According to HSE12s, a neutral vacant boron site in a sheet of B2S2O9 (52 atoms per supercell) has a computed largest energy gap near the Fermi level of 4.563 eV, a computed energy gap between occupied and unoccupied states of 0.694 eV, a M_tot per cell of 3 Bohr magnetons and a largest local magnetic moment (spin contribution) of 0.854 Bohr magnetons.